Calculated properties

Ga<sub>2</sub>RuNi<sub>9</sub> (No. 123) was studied in DFT (r2SCAN), where its distance between the nearest nickel and gallium atoms equals 2.49 Å, its minimum Ni–Ni interatomic distance equals 2.50 Å and its distance between the nearest nickel and ruthenium atoms equals 2.52 Å.